We ran HSE06 hybrid DFT on AgInSeSO8 (Cm) (remark: doubtful) and found that its hole mass (harmonic mean over directions) is 3.856 m_e. When ordered Ga0.5Al0.5Sb (Pmn21) is calculated with LAK, the hole mass (harmonic mean over directions) is 0.173 m_e.